Compound & Theory & Result \\
\hline
AlO_ads on molybdenum (111) & rev-vdW-DF2 & net charge of the adsorbed species by Bader analysis -0.40 e; adsorption-induced work function change at a coverage of one adsorbate per 1.2 nm² 0.07 eV; highest unscaled harmonic adsorbate frequency ω$_{max}$ 560 cm⁻¹ \\
W(110) with adsorbed AlH(N(CH$_3$)$_2$) & rev-vdW-DF2 & net charge of the adsorbed species by Bader analysis 0.11 e; adsorption-induced work function change at a coverage of one adsorbate per 1.14 nm² -0.79 eV; highest unscaled harmonic adsorbate frequency ω$_{max}$ 2971 cm⁻¹ \\